Calculated properties

zircon-type ZrSiO4, migration of the Au interstitial, path: the lowest for long-range travel along one line, charge -1 / HSE06 hybrid DFT (remark: not checked against measurements) / activation energy for migration: 0.40 eV
SiO2(101) (α-cristobalite, 4.9 OCH3 nm⁻²), O atom (in HO2; bonded to H and O; donating an H bond to O) of reacted O2 (turned into HO2 (with H from the slab, on C)), surface concentration Γ = 0.61 nm⁻² / r2SCAN ΔSCF on r2SCAN+rVV10 geometries (remark: its lab check passed, but had no case like this; other products may be lower; less sure, as electrons probably drifted into a level that the hole pulls down) / BE(O 1s) relative to E_vac of the surface prior to adsorption (single-line experimental calibration): 538.20 eV / oxygen 1s core-electron binding energy shift (ΔCEBE) from the same level in the substrate: 1.35 eV / final-state contribution to the O 1s core-level shift relative to the substrate peak: 0.09 eV
fluorinated monoclinic HfO2(-111) surface with 18.3 F atoms per nm², recoil ejection of HfF from the surface, 13.84 eV kick of the HfF group as a whole away from the surface along its normal, attached through 3 Hf-O and 4 Hf-F bonds, Hf 1.78 Å below the topmost atom, 1.31 nm² cell at 0 K, one trajectory / r2SCAN molecular dynamics / ΔE_pot(t = 15.17 fs): 1.19 eV / ΔE_pot(t = 31.23 fs): 2.59 eV / ΔE_pot(t = 47.73 fs): 4.19 eV / ΔE_pot(t = 64.85 fs): 5.98 eV / ΔE_pot(t = 85.85 fs): 6.90 eV / ΔE_pot(t = 112.85 fs): 8.16 eV
reaction H2* + Cl* → HCl* + H* on Si-terminated C54-TiSi2(111) precovered with 10.3 Cl per nm², in-plane cell area 1.36 nm² / harmonic transition-state theory on optB88-vdW//rev-vdW-DF2 (remark: the same calculation in rev-vdW-DF2 missed its lab check on clean surfaces' barriers; the surface itself rearranges; the layer rearranges into a lower form than its reference; an adsorbed state may be short-lived; the layer has a lower arrangement that the search missed; the barrier may be far too high, as the path may not begin at the reactant's lowest pose; may include a further rebuilding of the surface; a lower path, on which other bonds change too, may exist) / log10 of the forward rate constant in site⁻¹ s⁻¹ at 200 °C and unit coverages: -7.7 / log10 of the forward rate constant in site⁻¹ s⁻¹ at 300 °C and unit coverages: -4.8 / log10 of the forward rate constant in site⁻¹ s⁻¹ at 400 °C and unit coverages: -2.7 / log10 of the reverse reaction rate per site in s⁻¹ at unit coverages and 300 °C: -0.9
transition state of the gas-phase oxidative addition WCp2 + PH3 → WH(PH2)Cp2, triplet PES / ωB97X-D3(BJ) / P-H distance (breaking bond): 1.47 Å / MBO of the breaking P–H bond: 0.80 / forming W–P bond length: 2.42 Å / W–P Mayer bond order (forming bond): 0.72 / forming W–H bond length: 2.28 Å / W–H Mayer bond order (forming bond): 0.16
wurtzite AlN, Sb-for-N substitution, total magnetic moment 0 μB for q = +6 and 1 μB for q = +5 / DD-r2SCAN (remark: one charge is never the lowest (negative U); an unsure charge correction) / charge-state transition level (+6/+5) referenced to the VBM: 1.29 eV / charge-state transition level (+6/+5) under the CBM: 5.35 eV
the gas-phase ion-pair formation e⁻ + Mn(CF3)(CO)4 → Mn(CF3)(CO)3⁻ + CO⁺ + e⁻ / PBE0-D3(BJ)//ωB97X-D3(BJ) (remark: not checked against measurements; the double hybrid and the other functionals disagree) / thermochemical threshold E_th(0 K): 13.20 eV
4H-SiC [P63mc], Mg on Si's site next to interstitial C, 4H polytype, charge -1, spin 1/2, on the quasi-cubic site of Si, about Cs symmetry, nucleus: Si with 4 C at 1.82 to 1.91 Å, 3.28 Å from the atom with the most spin, mean of 2 alike / r2SCAN on HSE06 geometries (remark: rough, as it's sensitive to the k-mesh; the isotropic part lacks core polarization) / ²⁹Si isotropic hf coupling (A_xx + A_yy + A_zz)/3: -12.3 MHz / anisotropic HF interaction constant b for ²⁹Si (defined by A∥ = a + 2b): -0.10 MHz
short-circuited Co(0001)/HfO2(111)/Co(0001) capacitor with a polar Pca2_1 film, t = 6 cation layers, hcp Co strained to film, monodomain, abrupt interfaces, P = 0 for cubic fluorite / PBEsol on r2SCAN+rVV10 geometries (remark: the same calculation in HSE06 missed its lab check; an electrode reconstructed) / φ_Bn at the interface where P points from the electrode into the film: 1.71 eV / conduction-band offset from the electrode Fermi level (P toward the interface): 1.81 eV / depth of the valence-band maximum below the electrode Fermi level (P away from the interface): 2.66 eV / p-type Schottky barrier with polarisation pointing towards the interface: 2.57 eV
crystalline Si3Ge (P-4m2) with 3.8×10²⁰ cm⁻³ of Sb impurities at 1.04% Si-site occupancy, ordered alloy, neutral dopants (periodic supercell), site neighbored by 2 Si and 2 Ge, pristine r2SCAN lattice, site symmetry mm2, spin-orbit coupling excluded / r2SCAN meta-GGA (remark: not checked against measurements; another form is close in energy, and other methods may prefer it) / E_F − E_C (rigid-band approximation, undoped host at the same electron concentration): 0.299 eV / Fermi-level DOS of the undoped crystal in the rigid-band approximation (RBA) at the same electron density n: 3.1e+21 per eV per cm³
Al [Fm-3m], vacancy-mediated Li diffusion, occupying the Al lattice site, associated with a missing Al atom / r2SCAN meta-GGA (remark: not checked against measurements) / migration barrier in all three dimensions: 0.80 eV / energy of the highest solute–vacancy exchange transition state above the lowest-energy solute–vacancy pair: 0.55 eV / solute–vacancy binding enthalpy at 0 K (positive when the pair is bound): 0.00 eV
H interstitial in an amorphous In-Ga mixed oxide (In:Ga = 3:1 by moles of metal), 180-atom model no. 8, E_F = E_CBM, chemical potential from ½H2 / DD-PBE0 (remark: a learned potential made the glass; the activation energy is too high, to judge by measurements) / E_form,min + E_mig (long-range), charge +1: 0.18 eV
hexagonal La2O3 [P-3m1], complex of an Y-for-La substitution and an O vacancy, charge +2, on the O site with 4 La at 2.37 to 2.45 Å, atom: Y with 6 O at 2.26 to 2.39 Å, part of the defect / HSE06 ΔSCF on r2SCAN geometries (remark: such values missed their lab check, which had only other elements) / Y 3d core-level binding energy shift relative to substitutional Y on the La site in charge state 0: -0.11 eV
AlSc [Pm-3m], Os in solid solution, element-rich limits at μ_i = μ_i(pure element) or where a vacancy formation energy reaches zero, other compounds neglected / optB86b-vdW on r2SCAN geometries (remark: the same calculation in r2SCAN missed its lab check) / activation energy for Al-vacancy-mediated diffusion at equilibrium under Sc-rich conditions, referenced to the most stable site: 3.22 eV / Al-rich equilibrium activation enthalpy of diffusion via V_Al, with its most stable site as the zero of energy: 4.17 eV
zincblende BP, Cr-for-B substitution, q = -1, defect density 1×10²⁰ cm⁻³, without phonon-carrier scattering / PBEsol (partly with r2SCAN force constants) + T-matrix and Boltzmann transport (remark: the same calculation in r2SCAN missed its lab check on dopants that give free carriers; from a small supercell, whose images affect the defect strongly) / suppression of the phonon thermal conductivity at 300 K: 67 % / increase in thermal resistivity at 300 K: 4.0 m K/kW
elementary step (CH3)3CNH2* → CH3C(CH2)(CH3)NH2* + H* on F-covered Ru(0001) with 11.8 preadsorbed F atoms per nm², in-plane cell area 1.02 nm² / harmonic transition-state theory on rev-vdW-DF2 (remark: this method missed its lab check on clean surfaces' barriers; the barrier may be too high, as the path starts above the reactants' lowest state; any barrier to entering the layer is left out; may be too fast, as any rise to the separated fragments isn't counted) / log10 of the reactive uptake coefficient at 300 °C, excluding site blocking by the layer: -1.0
the gas-phase dissociative electron attachment e⁻ + ZrF4(C2H4) → ZrF4⁻ + C2H4 / CCSD(T)//ωB97X-D3(BJ) (remark: not checked against measurements) / thermochemical threshold E_th(0 K): -0.24 eV
gas-phase reaction in which HBr adds oxidatively to the acetylacetonato complex Ir(acac)(CO) to produce IrH(acac)Br(CO), acac: acetylacetonate / ωB97M-V//ωB97X-D3(BJ) (remark: this method missed its lab check on transition metals' reaction enthalpies) / heat of reaction ΔH at 298 K: -222.6 kJ/mol / free enthalpy of reaction Δ_rG at 100 °C and 1 bar: -168.1 kJ/mol / free enthalpy of reaction Δ_rG at 200 °C and 1 bar: -153.0 kJ/mol / free enthalpy of reaction Δ_rG at 300 °C and 1 bar: -138.1 kJ/mol / free enthalpy of reaction Δ_rG at 400 °C and 1 bar: -123.1 kJ/mol
ordered In0.25Al0.75P [P-43m], interstitial C, alloy with ordered site occupancies / r2SCAN with HSE06 band edges (remark: a lower state may be missing; a charge may not be stable) / no-phonon line energy for hole trapping by the defect in charge state 0: 1.43 eV / Franck–Condon shift for hole capture at charge 0: 0.17 eV / mean energy of the phonons coupled to hole capture by a centre of charge 0: 47 meV / lower bound on the HR factor for hole capture at charge 0: 3.6 / classical activation barrier to radiationless hole capture at a centre of charge 0: 2.38 eV / emission FWHM at 300 K for hole capture in charge state 0: 0.25 eV
clean (10-10) surface of GaN, C atom (in CH3Al; bonded to 3 H and Al) of reacted AlMe3 (split into CH3Al (on Ga and N) and 2 × CH3 (on Ga)), surface concentration Γ = 1.01 nm⁻² / HSE06 ΔSCF on r2SCAN+rVV10 geometries (remark: its lab check passed, but had no case like this; other products may be lower) / BE(C 1s) relative to E_vac of the surface prior to adsorption (single-line experimental calibration): 289.22 eV
gaseous IrF3Cl, name: chlorotrifluoroiridium / G0W0@ωB97X-D3(BJ)//ωB97X-D3(BJ) (remark: not checked against measurements) / BE of occupied level 7 (levels counted from the highest, degeneracies grouped): 13.1 eV / BE of occupied level 8 (levels counted from the highest, degeneracies grouped): 13.6 eV / BE of occupied level 9 (levels counted from the highest, degeneracies grouped): 14.3 eV / BE of occupied level 10 (levels counted from the highest, degeneracies grouped): 14.4 eV / BE of occupied level 11 (levels counted from the highest, degeneracies grouped): 14.5 eV / BE of occupied level 12 (levels counted from the highest, degeneracies grouped): 15.0 eV
the transition state of the gas-phase ligand exchange TiH(CH3)Cp2 + SiH4 → TiH2Cp2 + SiH3CH3, singlet path / ωB97X-D3(BJ) / Ti-C distance (breaking bond): 2.46 Å / MBO of the breaking Ti–C bond: 0.49 / Si-H distance (breaking bond): 1.70 Å / MBO of the breaking Si–H bond: 0.34 / forming Ti–H bond length: 1.69 Å / Ti–H Mayer bond order (forming bond): 0.47
As vacancy near the interface of pseudomorphic In0.5Al0.5As on In0.5Ga0.5As(001), 6.6 Å into the In0.5Ga0.5As from interface 1, at a site bonded to 2 Ga + 2 In, Fermi level at the VBM of In0.5Ga0.5As, against grey As / r2SCAN meta-GGA (remark: one site in one model; not converged with the cell's size; not checked against measurements) / ΔH_f (q = -1): 3.23 eV
aqueous cleavage of the Si-O bond of Si(NH2)2(OH)-OSiH3 (a cluster model of silicon oxynitride) by HO2⁻ (keeping its O-O bond), 1 M etchant, 3 more waters treated explicitly, associative channel / ωB97M-V/C-PCM//B3LYP-D4 (remark: this method missed its lab check; probably overstates the barrier, as another protonated group would leave first) / ΔG‡ at 25 °C (maximum rise in G from the reactants or any prior on- or off-path minimum): 56.0 kJ/mol / lg(k/s⁻¹) per bond from Eyring theory at 25 °C and c(etchant) = 1 mol/L: 3.0